First-principles data

| Crystal | Space group | Method | Result |
|---|---|---|---|
| O1 Y1 | No. 129 | r²SCAN | E_f -3.00 eV atom⁻¹ |
| H1 K1 Te1 (011) | No. 61 | r2SCAN+rVV10 | surface energy σ 0.21 J m⁻² |